Simulation summary

| formula | space group | case | method | remark | result |
|---|---|---|---|---|---|
| Hg2Zn3Se2Te3(11-20) surface | R3m | 6.5-Å-thick slab | r²SCAN | - | ionization potential 5.51 eV |
| RhPd2Cu5(100) surface | I4/mmm | 5.7-Å-thick slab | HSE | - | density of states within about 0.2 eV of the Fermi energy 0.348 states/eV per atom |
| Fe5Ga2Al | I4/mmm | - | PET-OMat-S (machine-learned potential) | - | elastic stiffness c11 210.1 GPa; elastic stiffness c12 -36.18 GPa; elastic stiffness c13 106.8 GPa; elastic stiffness c33 181.5 GPa; elastic stiffness c44 93.11 GPa |
| Mg4HfAg5(101) surface | P4/mmm | 6.3-Å-thick slab | r²SCAN | - | vacuum work function 3.74 eV |
| lautite (CuAsS) | - | - | GGA-PBEsol | - | density of states within about 0.4 eV of the Fermi energy 0.109 states/eV per atom |
| MnGa2O4 | C2/m | - | SevenNet-l3i5 (machine-learned potential) | not the ground state | V/N 11.2 A^3/atom |
| Ga3AlPSb3 | P3m1 | (11-20) surface, 4.2 Å film | LDA | - | electron affinity χ 3.83 eV |
| La2Cd2PSbO2 | P4mm | N-for-O substitution, substitution level 1/8 | r2SCAN+D3(BJ)-ATM | - | theoretical maximum bandgap in the neighbourhood of the Fermi energy 1.179 eV; theoretical energy gap between occupied and unoccupied states 0.000 eV |
| W7Ni6(10-11) surface | R-3m | 8.1-Å-thick slab | r²SCAN | - | density of states within about 0.2 eV of the Fermi energy 0.952 states/eV per atom |
| ThNAt | P4/nmm | - | LDA | - | theoretical maximum bandgap in the neighbourhood of the Fermi energy 2.410 eV; theoretical energy gap between occupied and unoccupied states 2.410 eV |
| Mg2ScZrAu2Ag2 | P-4m2 | Na-for-Zr substitution, substitution level 1/4 | r²SCAN | - | cell length a 4.726 angstrom; lattice parameter c 6.703 angstrom; average bond length at the dopant site (8 nearest neighbors) 2.980 angstrom; ΔV/V (per-atom volumes) 0.315 % |
| MnPt2Al | P4/mmm | - | GGA-PBEsol | not the ground state | formation energy -0.66 eV atom⁻¹ |